aq. reaction producing Si(OH)(GeH3)2(ONH2) + GeH4 from NH2OH + Si(OH)(GeH3)3, 1 mol dm⁻³ in pure water, undissociated forms, no explicit solvent by r2SCAN-D4/SMD//B3LYP-D4 (remark: checked against only a few measurements) → free-energy change ΔG from reactants to products at 25 °C -72.9 kJ/mol